Within PBEsol on HSE06 geometries, an aluminum-for-hafnium substitution complexed with a silicon-for-hafnium substitution (AlHf–SiHf) in monoclinic hafnium oxide (charge 0, spin 1/2, about C1 symmetry, nucleus: Hf with 7 O at 2.03 to 2.32 Å, 2.14 Å from the atom with the most spin) (remark: a lower, rearranged state exists) is found to have a net spin within the atom's Voronoi cell of -0.003 electrons.

Substitutional germanium complexed with substitutional tellurium (GeSi–TeSi) in Si (silicon) (charge +1, spin 1/2, about C3v symmetry, nucleus: Si with 4 Si at 2.36 Å, 4.47 Å from the atom with the most spin, mean of 3 alike) was studied in hybrid DFT (HSE06) (remark: probably depends on the cell's size; sensitive to the k-mesh), where its net spin within the atom's Voronoi cell equals 0.002 electrons and its PAW-sphere s spin population of the atom equals 0.002 electrons.